Computed values

1. EuWO4 (I41/a): B3LYP atomic volume 15.3 A^3/atom